cobalt disilicide (CoSi2) (Fm-3m), solute Bi atoms, chemical-potential range limited by precipitation of the pure elements or by vacancies forming spontaneously, without other compounds as competing phases by RPBE on r2SCAN geometries (remark: the same calculation in r2SCAN missed its lab check; this route is in doubt) → equilibrium activation energy for diffusion by the Si vacancy mechanism, relative to its most stable site (Co-rich limit) 1.77 eV, equilibrium activation energy for diffusion by the Si vacancy mechanism, relative to its most stable site (Si-rich limit) 2.39 eV
titanium monosilicide (TiSi) (Pnma), solute Ir atoms, chemical-potential range limited by precipitation of the pure elements or by vacancies forming spontaneously, without other compounds as competing phases by optB86b-vdW on r2SCAN geometries (remark: the same calculation in r2SCAN missed its lab check; this route is in doubt) → equilibrium activation energy for diffusion by the Si vacancy mechanism, relative to its most stable site (Ti-rich limit) 3.63 eV, equilibrium activation energy for diffusion by the Si vacancy mechanism, relative to its most stable site (Si-rich limit) 5.73 eV